Simulation summary

HSE06 gives Ce3Sb2N2 in C2/m a computed band gap of 0.31 eV.